C2/c Ta6S(10-1) on Pca21 HfO2(100)
functional: r2SCAN+rVV10
minimum atom–atom distance between film and substrate: 2.08 Å
interface dipole: -0.43 eV